Simulation summary

| Crystal | Space group | System | Functional | Remark | Result |
|---|---|---|---|---|---|
| HfZrO4 | P-1 | interstitial C, an ordered alloy, in the growth that favours it most, with chemical potentials relative to the elements of 0 eV for C | r2SCAN with HSE06 band edges | a lower state may be missing; not checked against measurements | formation energy with Fermi level at valence band top (charge -1) 9.30 eV; formation energy with Fermi level at valence band top (charge -2) 12.79 eV |
| YAG (Y3Al5O12) | Ia-3d, no. 230 | Sr replacing Y, at the chemical-potential limit giving the lowest formation energy, Δμ(Sr) = -5.14 eV, Δμ(Y) = -8.05 eV (elemental references) | r2SCAN with HSE06 band edges + a polaron self-interaction correction | not checked against measurements | formation energy with Fermi level at valence band top (charge 0) 1.99 eV |
| monoclinic As2Se3 | P2_1/c, no. 14 | Pd replacing As, 3-fold Se-coordinated 4e site, d_avg = 2.42 Å, growth conditions minimizing the formation energy, μ_Pd = -0.87 eV and μ_As = -0.27 eV with the elemental references set to zero | r2SCAN+rVV10 with HSE06 band edges | not checked against measurements | formation energy with Fermi level at valence band top (charge +3) 1.59 eV; formation energy with Fermi level at valence band top (charge +1) 1.11 eV; formation energy with Fermi level at valence band top (charge 0) 1.50 eV; formation energy with Fermi level at valence band top (charge -1) 2.56 eV; formation energy with Fermi level at valence band top (charge -2) 4.33 eV; formation energy with Fermi level at valence band top (charge -3) 5.93 eV |
| orthorhombic PbZrO3 | - | interstitial Ru atom, best-case growth conditions for incorporation, μ_Ru = 0 eV with the elemental standard state as zero | r2SCAN with HSE06 band edges | a lower state may be missing; not converged with the cell's size; not checked against measurements | formation energy with Fermi level at valence band top (charge -3) 13.25 eV |
| tetragonal perovskite BaTiO3 | - | Se replacing O, substitutional 1b site bonded to 2 Ti, mean bond length at the site 2.05 Å, chemical-potential limit that minimises the formation energy, μ_Se − μ_Se(elemental) = -0.09 eV, μ_O − μ_O(elemental) = -2.22 eV | r2SCAN with HSE06 band edges | the perfect host is probably unstable at 0 K; not checked against measurements | formation energy with Fermi level at valence band top (charge +4) -1.41 eV; formation energy with Fermi level at valence band top (charge +3) -0.01 eV; formation energy with Fermi level at valence band top (charge +2) 0.90 eV; formation energy with Fermi level at valence band top (charge +1) 2.41 eV; formation energy with Fermi level at valence band top (charge 0) 3.65 eV; formation energy with Fermi level in mid gap 3.65 eV |
| orthorhombic Si2CN4 | Aea2, no. 41 | Rh replacing C, for atomic reservoirs at Δμ(Rh) = 0 eV and Δμ(C) = 0 eV, zero being the pure element | r2SCAN with HSE06 band edges | the host itself is unstable; the chemical potentials are unsure; not converged with the cell's size; an unsure finite-size correction; not checked against measurements | formation energy with Fermi level at valence band top (charge -3) 17.21 eV; formation energy with Fermi level at valence band top (charge -4) 22.95 eV; formation energy with Fermi level at valence band top (charge -5) 29.51 eV |
| tetragonal Al2SbAs | P-4m2, no. 115 | interstitial Fe atom, ordered phase of the alloy, optimal growth conditions for incorporation, Fe chemical potential -0.1 eV relative to its elemental reference | r2SCAN+rVV10 with HSE06 band edges | a lower state may be missing; the defect may not keep this charge in a larger cell; not checked against measurements | formation energy with Fermi level at valence band top (charge -1) 4.03 eV |
| cubic Al4Sb3As | P-43m, no. 215 | interstitial Cr atom, ordered phase of the alloy, optimal growth conditions for incorporation, Cr chemical potential -0.13 eV relative to its elemental reference | r2SCAN+rVV10 with HSE06 band edges | a lower state may be missing; not checked against measurements | formation energy with Fermi level at valence band top (charge +2) 0.48 eV; formation energy with Fermi level at valence band top (charge +1) 0.72 eV; formation energy with Fermi level in mid gap 1.43 eV |
| antimonselite (Sb2Se3) | - | B replacing Se, Wyckoff 4c, CN = 5 (Sb), d_avg = 3.00 Å, growth conditions minimizing the formation energy, with μ_B − μ_B(element) = -0.08 eV and μ_Se − μ_Se(element) = -0.48 eV | r2SCAN+rVV10 with HSE06 band edges | a lower state may be missing; an unsure finite-size correction; not checked against measurements | formation energy with Fermi level at valence band top (charge +5) -1.13 eV |
| alpha-Bi2Se3 | - | interstitial Mg atom, best-case growth conditions for incorporation, μ_Mg = -2.21 eV with the elemental standard state as zero | r2SCAN+rVV10 with HSE06 band edges + a hydrogenic model with r2SCAN's band mass | a lower state may be missing; not checked against measurements | formation energy with Fermi level at valence band top (charge +1) 0.16 eV; formation energy with Fermi level at valence band top (charge 0) 0.97 eV |
| monoclinic ScAl7N8 | Cm, no. 8 | vanadium replacing Al, ordered alloy, Wyckoff position 2a, coordinated by 4 N at an average distance of 1.91 Å, chemical potentials referenced to the elemental phases | HSE06 | a hybrid suits this metal reservoir poorly; not checked against measurements | formation energy with Fermi level at valence band top (charge -2) 10.48 eV |
| monoclinic GaAl7N8 | Cm, no. 8 | Br replacing N, chemically ordered alloy, 4b position with a first shell of 3 Al and 1 Ga at a mean radius of 1.90 Å, each μ fixed at its elemental-phase value | HSE06 | not checked against measurements | formation energy with Fermi level at valence band top (charge +1) 3.86 eV |
| InAl3P4 | P-43m | interstitial Ti, an ordered alloy, in the growth that favours it most, with chemical potentials relative to the elements of -1.89 eV for Ti | r2SCAN with HSE06 band edges | a lower state may be missing; not checked against measurements | formation energy with Fermi level at valence band top (charge +2) 1.12 eV; formation energy with Fermi level at valence band top (charge +1) 2.00 eV; formation energy with Fermi level at valence band top (charge 0) 4.40 eV; formation energy with Fermi level at valence band top (charge -1) 6.72 eV; formation energy with Fermi level in mid gap 3.21 eV |
| cubic Ga3AlP4 | P-43m, no. 215 | Y replacing Al, ordered alloy, under the most favorable growth conditions for the defect, Δμ_Y = -2.7 eV and Δμ_Al = -0.44 eV relative to the elemental phases | r2SCAN with HSE06 band edges | not converged with the cell's size; not checked against measurements | formation energy with Fermi level at valence band top (charge +1) 2.85 eV |
| orthorhombic MgZnO2 | Pmc2_1, no. 26 | interstitial B atom, ordered phase of the alloy, optimal growth conditions for incorporation, B chemical potential -2.01 eV relative to its elemental reference | r2SCAN with HSE06 band edges | a lower state may be missing; the host itself is unstable; the chemical potentials are unsure; an unsure finite-size correction; not checked against measurements | formation energy with Fermi level at valence band top (charge +3) -4.04 eV; formation energy with Fermi level in mid gap 1.76 eV |
| cubic InAl3As4 | P-43m, no. 215 | Cr replacing Al, ordered alloy, under the most favorable growth conditions for the defect, Δμ_Cr = -0.02 eV and Δμ_Al = -0.48 eV relative to the elemental phases | r2SCAN with HSE06 band edges | not checked against measurements | formation energy with Fermi level at valence band top (charge +1) 0.91 eV; formation energy with Fermi level at valence band top (charge 0) 1.29 eV; formation energy with Fermi level at valence band top (charge -1) 2.50 eV; formation energy with Fermi level at valence band top (charge -2) 4.46 eV; formation energy with Fermi level in mid gap 1.29 eV |
| zinc-blende CdTe | F-43m, no. 216 | In replacing Cd, at the chemical-potential limit giving the lowest formation energy, Δμ(In) = 0 eV, Δμ(Cd) = -0.16 eV (elemental references) | r2SCAN+rVV10 with HSE06 band edges + a hydrogenic model with r2SCAN's band mass | not checked against measurements | formation energy with Fermi level at valence band top (charge 0) 0.73 eV |
| stibnite Sb2S3 | Pnma, no. 62 | vanadium replacing Sb, Wyckoff 4c, CN = 5 (S), d_avg = 2.70 Å, growth conditions minimizing the formation energy, with μ_V − μ_V(element) = -2.41 eV and μ_Sb − μ_Sb(element) = 0 eV | r2SCAN+rVV10 with HSE06 band edges | not checked against measurements | formation energy with Fermi level at valence band top (charge -4) 6.88 eV; formation energy with Fermi level in mid gap 0.96 eV |
| ferroelectric orthorhombic HfO2 | - | N replacing O, Wyckoff 4a site with 3 Hf + 1 O neighbours, mean distance 2.21 Å, chemical potentials set to the elemental phases | HSE06 | not checked against measurements | formation energy with Fermi level at valence band top (charge +3) 0.29 eV |
| InAlP2 | P-4m2 | Re on Al's site, in the growth that favours it most, with chemical potentials relative to the elements of -0.13 eV for Re and -0.83 eV for Al | r2SCAN with HSE06 band edges | an unsure finite-size correction; not checked against measurements | formation energy with Fermi level at valence band top (charge -3) 9.64 eV |
| cubic Dy2O3 | - | vanadium replacing Dy, 24d site, 6 oxygen neighbours, average distance 2.28 Å, growth conditions that minimize the formation energy, with vanadium at -0.04 eV and dysprosium at -2.58 eV relative to the pure elements | r2SCAN with HSE06 band edges | the guest's 4f shell is frozen; not checked against measurements | formation energy with Fermi level at valence band top (charge +2) -3.93 eV; formation energy with Fermi level at valence band top (charge +1) -1.66 eV; formation energy with Fermi level at valence band top (charge 0) 1.28 eV; formation energy with Fermi level at valence band top (charge -1) 5.66 eV; formation energy with Fermi level at valence band top (charge -2) 11.43 eV; formation energy with Fermi level at valence band top (charge -3) 17.32 eV |
| cubic Mg3CdTe4 | P-43m, no. 215 | Er replacing Mg, ordered alloy, Er and Mg chemical potentials of 0 and 0 eV, respectively, referenced to the pure elements | r2SCAN+rVV10 with HSE06 band edges | the guest's 4f shell is frozen; not checked against measurements | formation energy with Fermi level at valence band top (charge +1) -1.95 eV; formation energy with Fermi level at valence band top (charge -1) 3.05 eV; formation energy with Fermi level at valence band top (charge -2) 6.41 eV; formation energy with Fermi level at valence band top (charge -3) 9.24 eV; formation energy with Fermi level in mid gap -0.57 eV |
| zircon-type ZrSiO4 | - | Ru replacing Zr, using elemental reference phases for the atomic chemical potentials | HSE06 | a hybrid suits this metal reservoir poorly; not checked against measurements | formation energy with Fermi level at valence band top (charge -2) 17.82 eV; formation energy with Fermi level at valence band top (charge -4) 29.94 eV |
| galena (PbS) | Fm-3m | B on Pb's site, in the growth that favours it most, with chemical potentials relative to the elements of -0.24 eV for B and -0.54 eV for Pb | r2SCAN+rVV10 with HSE06 band edges + a hydrogenic model with r2SCAN's band mass | not checked against measurements | formation energy with Fermi level at valence band top (charge 0) 1.58 eV |